Simulation summary

We ran DFT-r2SCAN on 4H-SiC (P63mc) with Be on 6.25% of the C sites (3.0×10²¹ cm⁻³) (periodic array of neutral dopants, site beside 4 Si (quasi-cubic), at the undoped r2SCAN lattice, site symmetry 3m) (remark: not checked against measurements; another form is close in energy, and other methods may prefer it) and found that its avg. NN bond length at the Be atom is 2.024 Å, its smallest interatomic separation between Be and its nearest neighbors (NN) is 1.964 Å, its longest bond distance from Be to its first coordination shell is 2.044 Å, its displacement Δr of Be relative to the host lattice site is 0.08 Å, its mean bond distance between the atom to be replaced and its first neighbours in the perfect host crystal is 1.887 Å and its mean lattice strain Δa/a on cell relaxation is 0.921 %.